First-principles data

Compound  System  Method  Remark  net spin within the atom's Voronoi cell [electrons]  s contribution to the site's PAW-sphere spin magnetisation [electrons]  p-projected spin magnetization within the atom's PAW sphere [electrons]  N_d↑ − N_d↓ in the atom's PAW sphere [electrons]
monoclinic HfO2  scandium on the hafnium site neighboring the copper interstitial (Sc_Hf–Cu_i), charge -1, spin 1/2, about C1 symmetry, nucleus: Hf with 7 O at 2.03 to 2.28 Å, 4.35 Å from the atom with the most spin  HSE06 hybrid DFT  this charge is never the stable one  0.018  0.001  0.001  0.017